At the SCAN level, ordered Hf0.5Zr0.5O [P321, No. 150] (remark: doubtful: it includes the strain energy of another functional's geometry) shows an energy of mixing from ZrO and HfO in the P-62m structure of 4.099 meV/atom.
At the optB86b-vdW level, HfZr5O6 [P-62m, No. 189] (remark: doubtful: it includes the strain energy of another functional's geometry) shows an energy of mixing from ZrO and HfO in the P-62m structure of -3.887 meV/atom.